{"formula": "gallium protactinium vanadium oxide GaPaV2O8", "sg": "No. 65", "xc": "hybrid DFT (HSE06)", "calculated band gap [eV]": 3.0}
{"formula": "CuMn4S8", "sg": "F-43m", "xc": "DFT (r2SCAN)", "Cu 3d PDOS at E_F (states/eV/Cu atom)": 0.11, "Mn 3d PDOS at E_F (states/eV/Mn atom)": 0.39, "S 3p PDOS at E_F (states/eV/S atom)": 0.27}
{"formula": "C14H15ClO2S", "sg": "No. 2", "xc": "r2SCAN+rVV10", "second-order elastic constant C11 [GPa]": 20.7, "second-order elastic constant C12 [GPa]": 8.8, "second-order elastic constant C13 [GPa]": 10.9, "second-order elastic constant C22 [GPa]": 30.0, "second-order elastic constant C23 [GPa]": 7.6, "second-order elastic constant C33 [GPa]": 18.3}
{"formula": "Ru-Ir compound RuIr", "sg": "No. 59", "xc": "DFT (r2SCAN)", "Drude plasma energy ħΩ_p [eV]": 8.22, "square root of the mean-square Fermi velocity [×10⁵ m/s]": 6.53, "λ × ρ_0 [×10⁻¹⁶ Ω m²]": 5.03, "ω_p,min [eV]": 7.90, "ω_p,max [eV]": 8.40, "product of resistivity and electron mean free path along the most favourable axis [×10⁻¹⁶ Ω m²]": 4.50}